DFT results

According to HSE06 on r²SCAN geometries, a Ga atom (bonded to 4 O; 3.32 Å from the defect) at an O vacancy with one H 2.3 Å away (charge -1; as H on metal; the missing O was bonded to 3 Ga; the metals nearest to the vacant site are Ga at 1.0 Å, Ga at 1.7 Å, Ga at 3.0 Å, Ga at 3.5 Å and Ga at 3.6 Å) in Ga₂O₃ (amorphous) (remark: such values missed their lab check; a learned potential made the glass; metals trap two of the electrons; includes a lasting rearrangement of the glass) has a ⁷¹Ga quadrupole coupling C_Q (eQV_zz/h) of 11.7 MHz. According to r²SCAN with semicore states, a Ga atom (bonded to 4 O at 1.80 to 1.90 Å) (the 5th highest in coupling of 5 such) in amorphous indium-gallium oxide (1:2 In:Ga) (quenched sample no. 6, free of defects) (remark: such values missed their lab check; a learned potential made the glass) has a ⁷¹Ga quadrupole coupling C_Q (eQV_zz/h) of -22.6 MHz.